amorphous In-Zn oxide (In:Zn = 2:1), O atom (of those within 4 Å) whose 1s level changes most at an O vacancy holding one H (charge +1) | HSE06 ΔSCF on r2SCAN geometries (remark: not checked against measurements; a learned potential made the glass; some sites aren't minima in HSE06; some sites include a lasting rearrangement of the glass) | scatter (1σ) of the core-level O 1s binding-energy shift (over 24 sites) 0.38 eV
a-InGaZnO (In:Ga:Zn = 1:2:1), Zn atom (bonded to 4 O; 3.48 Å from the defect) at interstitial H (charge -1; as H on metal; nearest metals Zn at 1.6 Å, Zn at 1.8 Å, Zn at 2.9 Å, In at 3.3 Å and Ga at 3.5 Å) | r²SCAN (remark: such values missed their lab check; a learned potential made the glass; usually not the lowest form at this charge; includes a lasting rearrangement of the glass) | quadrupole coupling C_Q of ⁶⁷Zn 21.5 MHz | field-gradient asymmetry η 0.44
clean Pt(111) surface, C atom (in C2H5; bonded to 2 H and C, and to Pt of the surface) of the adsorbed product of the step ZnEt2 → ZnEt* + Et*, adsorbed at a surface density of 0.94 × 10¹⁴ per cm² | RPBE ΔSCF on r2SCAN+rVV10 geometries (remark: not checked against measurements; the program warned about the relaxation's electronic state; the product may have lower forms) | core-level C 1s binding-energy shift (relative to C bonded to 3 H and C in gaseous ZnEt2, after adding the adsorbate-free surface's work function) -1.60 eV
reaction Ni(CH2CHCH2)(Cp)* → Ni(cyclo[CCHCHCHCH])(CH2CHCH2)* + H* on Al/Ni-terminated NiAl(110) precovered with 3.0 (Cp) per nm², in-plane cell area 1.64 nm² | harmonic transition-state theory on RPBE//rev-vdW-DF2 (remark: may be too fast, as any rise to the separated fragments isn't counted) | log10 of the reaction probability per collision from the gas (300 °C, if the layer doesn't block it) -30.2